| Crystal | Case | Functional | Effective coordination number of Sc | Average bond length lav of Sc [Å] | Effective coordination number of Hf | Average bond length lav of Hf [Å] | Effective coordination number of Zr | Average bond length lav of Zr [Å] |
|---|---|---|---|---|---|---|---|---|
| (Sc, V) co-doped monoclinic Hf0.5Zr0.5O2 (P21/c) with 9.38% Sc and 9.38% V on the cation sites | 0 GPa, Hf13Zr13Sc3V3O64 quasirandom supercell, single configuration | r2SCAN+rVV10 | 6.1 | 2.125 | 6.4 | 2.115 | 6.6 | 2.129 |
| cation-codoped polar orthorhombic Hf0.5Zr0.5O2 containing Sc (6.25% of cation sites) and P (6.25% of cation sites) | 0 GPa, Hf14Zr14Sc2P2O64 quasirandom supercell, single configuration | r2SCAN+rVV10 | 6.2 | 2.128 | 6.5 | 2.121 | 6.5 | 2.137 |